DFT results

We ran r2SCAN+SOC on HfCuZn (P6̄m2, No. 187) and found that its formation energy is -0.19 eV atom⁻¹. We ran rev-vdW-DF2 on Pb₂ZnO₂Cl₂ (C2/m, No. 12) and found that its formation energy is -1.41 eV atom⁻¹. We ran r2SCAN+rVV10 on Mg₂ScPd (F4̄3m, No. 216) (remark: doubtful: it includes the strain energy of another functional's geometry) and found that its formation energy is -0.40 eV atom⁻¹. When Ti3Rh2NiGaAl2 (Amm2) is calculated with DFT-PBEsol, the formation energy is -0.73 eV atom⁻¹. We ran DFT-HSE06 on Zr₄RhGe (I422, No. 97) (remark: doubtful: it includes the strain energy of another functional's geometry) and found that its formation energy is -0.71 eV atom⁻¹. When SrCa₂Ga₂ (I4/mmm, No. 139) is calculated with DFT-HSE06 (remark: doubtful: it includes the strain energy of another functional's geometry), the formation energy is -0.28 eV atom⁻¹. We ran DFT-HSE06 on LaPd₄Sn₂ (P4₂/mnm, No. 136) (remark: doubtful: it includes the strain energy of another functional's geometry) and found that its formation energy is -0.83 eV atom⁻¹. When Fe₂Al₃Si (Fd3̄m, No. 227) is calculated with DFT (LDA) (remark: doubtful: it includes the strain energy of another functional's geometry), the formation energy is -0.51 eV atom⁻¹. When Co₃NiCu₂ (P6̄m2, No. 187) is calculated with DFT-PBEsol, the formation energy is 0.06 eV atom⁻¹. When Al4AsSb3 (I-42m) is calculated with DFT (LDA) (remark: doubtful: it includes the strain energy of another functional's geometry), the formation energy is -0.21 eV atom⁻¹. We ran revTPSS on Cd₂Sn₂P₃Sb (C2, No. 5) (remark: doubtful: it includes the strain energy of another functional's geometry) and found that its formation energy is -0.01 eV atom⁻¹. When CaLaSe₂ (I4₁/amd, No. 141) is calculated with r2SCAN+SOC (remark: doubtful: it includes the strain energy of another functional's geometry), the formation energy is -2.24 eV atom⁻¹.